Simulation summary

Calculations on a free-standing wurtzite (P6_3mc) AlN(0001) slab with 7 cation layers (2×2 cell, with 3 × (OH⁻ added on the positive face and H⁺ added on the negative face), doped with 1 Lu for Al per 33 Å² cell, dopants in the outermost cation layer at the polarization's negative face) with r2SCAN on r2SCAN+rVV10 geometries (remark: not checked against measurements) yield a solution energy (taking up rock-salt LuN and giving off wurtzite AlN) of 2.177 eV per Lu. Calculations on a slab model of the monoclinic ZrO2 (-111) surface (P21/c, free-standing, 6 cation layers) (bare, doped with 2 Lu for Zr and 1 O vacancy per 44 Å² cell, dopants in the second cation layer) with one-shot HSE06 on r2SCAN+rVV10 orbitals and geometries (remark: not checked against measurements; includes a move of the O vacancy to the surface) yield a solution energy of Lu taking up bixbyite Lu2O3 and giving off monoclinic ZrO2 of 0.155 eV per Lu.